formula & space group & system & functional & remark & result & lab value \\
\hline
Mn4FeNi5 & C2/m & (100) surface, 11.5 Å film & GGA-PBEsol & - & calculated energy gap 0.00 eV & - \\
Cu$_{2}$CdGeS$_{4}$ & I$\bar{4}$2m & (100) facet, film thickness 10.9 Å & GGA-PBEsol & - & calculated E$_{g}$^dir 0.881 eV & bulk Cu2CdGeS4 (orthorhombic, Pmn21): band gap 2.05 eV \\
Co$_{4}$Hf$_{2}$Si$_{3}$Ge & Amm2 & - & r²SCAN & - & atomic volume 13.3 Å3/atom & - \\
HfInSe$_{2}$ & R3m & - & GGA-PBEsol & - & D(E) averaged from about 0.2 eV below to about 0.2 eV above E$_{F}$ 0.419 states/eV per atom; avg. Fermi velocity v$_{F}$ 4.993 10⁵ m/s & - \\
Ta$_{2}$Al$_{3}$ & - & (100)-cut slab, t ≈ 9 Å, outermost Al atoms replaced with Ru & GGA-PBEsol & - & electron work function 4.22 eV & - \\
In$_{2}$Ga$_{3}$As$_{4}$Sb & I$\bar{4}$m2 & neutral Ga$_{In}$ center, cell size N$_{atoms}$ = 30 & r²SCAN & - & mean radial displacement of the defect's first coordination shell (positive outward) -0.140 Å; displacement d$_{max}$ of the most displaced host atom 0.150 Å & - \\
marcasite-type RuN$_{2}$ & - & (100) facet, film thickness 4.1 Å & HSE & doubtful & electron work function 4.82 eV & - \\
VB2 & P-3m1 & F substituting for B, 1 in 36 & optB88-vdW & - & D(E) averaged from about 0.4 eV below to about 0.4 eV above E$_{F}$ 0.424 states/eV per atom & - \\
MgCuSTe & Cc & - & GGA-PBEsol & - & average distance from Cu to its 2 nearest neighbors 2.207 Å; average distance from Mg to its 2 nearest neighbors 2.438 Å & - \\
Hf$_{2}$NbAl & Cmcm & - & GGA-PBEsol & - & lowest zone-centre optic mode frequency (negative when imaginary) 84.71 cm-1 & - \\
Sr$_{2}$In$_{3}$Bi$_{2}$ & C2/m & (110) facet, film thickness 9.5 Å & optB88-vdW & - & electron work function 3.01 eV & - \\
La$_{3}$Pt$_{2}$CuIn$_{3}$ & P$\bar{6}$2m & (10$\bar{1}$0) facet, film thickness 20.0 Å & r²SCAN & - & avg. NN distance r$_{NN}$ 2.905 Å; film thickness measured between the outermost atomic centers 18.61 Å; smallest interatomic separation 2.741 Å & - \\
CuIrS2 & R-3m & - & GGA-PBEsol & - & atomic volume 18.1 Å3/atom & - \\
MgSc$_{2}$CSn & P2/m & - & GGA-PBEsol & - & D(E) averaged from about 0.4 eV below to about 0.4 eV above E$_{F}$ 0.204 states/eV per atom & - \\
Nb$_{2}$Rh & I4/mcm & (101) facet, film thickness 10.0 Å & r²SCAN+SOC & doubtful: it includes the strain energy of another functional's geometry & γ$_{surf}$ 2.51 J/m^2 & - \\
Sc$_{2}$ZrN$_{3}$ & P$\bar{3}$m1 & Pb$_{Zr}$ center, 1 in every 4 substituted & DFT-LDA & - & D(E) averaged from about 0.4 eV below to about 0.4 eV above E$_{F}$ 0.200 states/eV per atom & - \\
TaV$_{3}$Mo$_{4}$ & Pmmm & W$_{V}$ center (site 1 of 2), 1 in every 12 substituted & GGA-PBEsol & - & D(E) averaged from about 0.4 eV below to about 0.4 eV above E$_{F}$ 0.752 states/eV per atom & - \\
BaPdInGa & R3m & (11-20) surface, 8.9 Å film & HSE & - & calculated energy gap 0.00 eV & - \\
FeSi$_{4}$As$_{3}$P & P1 & - & HSE12 & - & calculated energy gap 1.90 eV & - \\
Ba$_{2}$InO$_{4}$ & I4/mmm & - & r²SCAN & - & calculated energy gap 0.00 eV & - \\
Zr2Se3Te & C2/m & sheet, 1 layer & r²SCAN+D3(BJ) & - & conduction band minimum below the vacuum level 5.03 eV & - \\
HfCrFeAl & F-43m & - & PBEsol+DMFT & - & maximum dynamically screened moment of a d shell in the paramagnetic state 2.709 μB; largest instantaneous d-shell magnetic moment 3.090 μB & - \\
ZrNbCGe & P$\bar{3}$m1 & - & GGA-PBEsol & without LO-TO splitting & highest-frequency Γ mode without LO–TO splitting 623 cm-1 & - \\
CrSeI & Pmmn & sheet, 1 layer & HSEsol & - & conduction band minimum below the vacuum level 5.15 eV & - \\